r2SCAN meta-GGA run on interstitial O in amorphous InGaZnO4 (cooled at 3 K/ps), charge -2, as an oxide ion, with O bonded to Ga at 1.94 Å, Ga at 2.05 Å, In at 2.17 Å, In at 2.26 Å (remark: a learned potential made the glass) finished: highest defect-mode frequency in the harmonic, fixed-host approximation = 558 cm^-1, Bader partial charge on that oxygen = -1.32 e
r2SCAN meta-GGA run on interstitial F in amorphous In-Ga-Zn oxide (In:Ga:Zn = 5:1:3), charge -1, as a fluoride ion, with F bonded to In at 2.23 Å, In at 2.23 Å, Zn at 2.38 Å (remark: a learned potential made the glass) finished: highest defect-mode frequency in the harmonic, fixed-host approximation = 380 cm^-1, Bader partial charge on that fluorine = -0.82 e